## Ir2Cu (space group #164), 193Ir Mössbauer parameters
r²SCAN results
quadrupole splitting (Ir): 0.40 mm/s
field gradient Vzz (Ir): 2.58 ×10²¹ V/m²
field gradient's asymmetry (Ir): 0.00

## Sr5Bi2As (space group #62)
r²SCAN+rVV10 results
electrons per atom (filled shells, As 4p): 4.9
band centre from the valence band top (filled shells, As 4p): -2.18 eV

## KLi4NbO5 (space group P-1), Ti on Nb's site, in the growth that favours it most
r²SCAN with HSE06 band edges results
formation energy with Fermi level at valence band top (charge +2): 0.31 eV
formation energy with Fermi level at valence band top (charge 0): 1.42 eV
formation energy with Fermi level at valence band top (charge -1): 2.79 eV

## Sr2CuAuSb2 (space group #187), 197Au Mössbauer parameters
r²SCAN+rVV10 results
quadrupole splitting (Au): 4.84 mm/s
field gradient Vzz (Au): 45.6 ×10²¹ V/m²
field gradient's asymmetry (Au): 0.00

## Pd2AuTe3 (space group #164)
r²SCAN results
field gradient Vzz (Au): -4.88 ×10²¹ V/m²
field gradient's asymmetry (Au): 0.00
quadrupole coupling size (Au): 64.5 MHz
highest NQR line (Au): 32.3 MHz

## Hf2CrCo3 (space group #166)
r²SCAN with spin–orbit coupling results
orbital moments (spins along c, Hf): -0.038 μB
orbital moments (spins along a, Hf): -0.026 μB

## Rb2P3 (space group Fmmm)
HSE06 with spin–orbit coupling results
undoped Seebeck coefficient (a, 600 K): 236 μV/K
undoped Seebeck coefficient (a, 900 K): 166 μV/K
undoped Seebeck coefficient (b, 600 K): 503 μV/K
undoped Seebeck coefficient (b, 900 K): 396 μV/K
undoped Seebeck coefficient (c, 600 K): -730 μV/K
undoped Seebeck coefficient (c, 900 K): -457 μV/K

## ZnGeN2 (space group #122)
r²SCAN results
hole polaron mass: 1.1 m_e

## RbMnS2 (space group C2/c)
r²SCAN+rVV10 results
formation energy: -1.14 eV per atom

## amorphous Al3O3N, N on O's site, mean over sites
r²SCAN results
remark: the same calculation in HSE06 failed its lab check in oxides; a learned potential made the glass
transition level above valence band (0/-1): 0.97 eV

## monoclinic Ba2TiO4, oxygen self-interstitial (O(i)), in the growth environment that most promotes this defect
r²SCAN with HSE06 band edges results
formation energy with Fermi level in mid gap: 0.70 eV

## AlGaAs2(110)/CaPb3 interface
r²SCAN results
interface energy: 0.26 J/m²